Simulation summary

RPA@r²SCAN run on RhSn2 (Fm-3m) finished: formation energy = -0.44 eV/atom
OFR2 run on Zr4Ag (C2/m) (remark: doubtful: it includes the strain energy of another functional's geometry) finished: formation energy = 0.00 eV/atom
GGA-PBEsol run on CdPbAs2 (I-42d) finished: formation energy = 0.07 eV/atom
TM run on KWOsO6 (P312) (remark: doubtful: it includes the strain energy of another functional's geometry) finished: formation energy = -1.57 eV/atom
LDA run on Rh3CuAl2 (P3m1) finished: formation energy = -0.39 eV/atom
r²SCAN run on ZrAgGe (P4/nmm) finished: formation energy = -0.50 eV/atom
WC run on SrCaPb4O10 (P1) (remark: doubtful: it includes the strain energy of another functional's geometry) finished: formation energy = -1.42 eV/atom
r²SCAN run on NiCo5Ge3 (P6_3/mcm) (remark: doubtful: it includes the strain energy of another functional's geometry) finished: formation energy = -0.02 eV/atom
PET-OMat-S (machine-learned potential) run on Hf3Te2Se (R32) finished: formation energy = -0.79 eV/atom
r²SCAN run on Cu2PtNiAl4 (Fmm2) finished: formation energy = -0.57 eV/atom
SCAN run on Hf3TiO8 (P-4m2) (remark: doubtful: it includes the strain energy of another functional's geometry) finished: formation energy = -3.70 eV/atom
r²SCAN+rVV10 run on Co3Ir2Si5 (P4/mmm) finished: formation energy = -0.32 eV/atom
MACE-MPA-0 (machine-learned potential) run on MgLaNi2In2 (P-3m1) finished: formation energy = -0.30 eV/atom
SCAN run on TiNiCu2 (P4/nmm) (remark: doubtful: it includes the strain energy of another functional's geometry) finished: formation energy = -0.22 eV/atom
vdW-DF2 run on Rh2CoSb (I4/mmm) (remark: doubtful: it includes the strain energy of another functional's geometry) finished: formation energy = 0.12 eV/atom
GGA-PBEsol run on Cs2CuRhF6 (Fm-3m) finished: formation energy = -1.95 eV/atom
r²SCAN run on In4GaP5 (R-3m) finished: formation energy = -0.07 eV/atom
BEEF-vdW run on PbZnSSe (P6_3mc) finished: formation energy = -0.55 eV/atom
GGA-PBEsol run on WAlO4 (Imm2) finished: formation energy = -2.44 eV/atom
r²SCAN run on MgCdHg2Te4 (P3m1) finished: formation energy = -0.49 eV/atom
r²SCAN+D3(BJ)-ATM run on C12H16CdN2O8 (C2/m) finished: formation energy = -0.58 eV/atom
r²SCAN run on Ba2Mg6PbSi2 (Cm) finished: formation energy = -0.30 eV/atom
HSE run on Mg3Cd2BeSe6 (P3m1) finished: formation energy = -1.05 eV/atom
GGA-PBEsol run on Na2TlPO4 (I-42m) finished: formation energy = -2.00 eV/atom
r²SCAN run on NiAu2 (Cmcm) finished: formation energy = 0.11 eV/atom
RPA@r²SCAN run on Mg2AlO4 (I4/mmm) finished: formation energy = -2.50 eV/atom
rev-vdW-DF2 run on Cu2CoAl4 (P4/mmm) finished: formation energy = -0.30 eV/atom
PET-OMAD-S (machine-learned potential) run on CaAuAs (P4/nmm) finished: formation energy = -0.73 eV/atom
MACE-MPA-0 (machine-learned potential) run on SrPb4O5 (C2/m) finished: formation energy = -1.46 eV/atom
GGA-PBEsol run on La3FeInS7 (P6_3) (remark: not the ground state) finished: formation energy = -1.56 eV/atom
r²SCAN run on NiPdIn2 (Pmmm), Pmmm order finished: formation energy = -0.33 eV/atom
GGA-PBEsol run on PdPtCoTe6 (P312) finished: formation energy = -0.35 eV/atom